Within PBEsol on r2SCAN geometries, Pt_Ni substitutional defect in amorphous Ni55W45 (sample mean, one value per site) (remark: not checked against measurements; a learned potential made the glass; only 1 site gave a value; sites were chosen for an easy hop of the host's atom) is found to have a binding energy to a neighboring Ni vacancy (positive = attractive) of -0.06 eV and a vacancy-mediated migration barrier into an adjacent Ni vacancy of 2.09 eV. Within PBEsol on r2SCAN geometries, Si_Ni substitutional defect in amorphous Ni55W45 (sample mean, one value per site) (remark: not checked against measurements; a learned potential made the glass; only 2 sites gave a value; sites were chosen for an easy hop of the host's atom) is found to have a binding energy to a neighboring Ni vacancy (positive = attractive) of 0.06 eV and a vacancy-mediated migration barrier into an adjacent Ni vacancy of 1.13 eV. Within DFT-r2SCAN, Li_Ni substitutional defect in amorphous Ni50Zr50 (sample mean, one value per site) (remark: not checked against measurements; a learned potential made the glass; only 1 site gave a value; sites were chosen for an easy hop of the host's atom) is found to have a binding energy to a neighboring Ni vacancy (positive = attractive) of -0.10 eV and a vacancy-mediated migration barrier into an adjacent Ni vacancy of 0.17 eV.